Simulation summary

RPBE at r²SCAN's lattice gives a silicon–carbon defect pair (Si_B–C_As) in zinc-blende BAs (charge 0, C3v symmetry) a mean bond length d_C–B from the defect C to its 3 nearest B atoms (64-atom host supercell, 1×1×1 k-mesh) of 1.709 Å and a d(Si–C) at the defect (64-atom host supercell, 1 k-point) of 1.910 Å.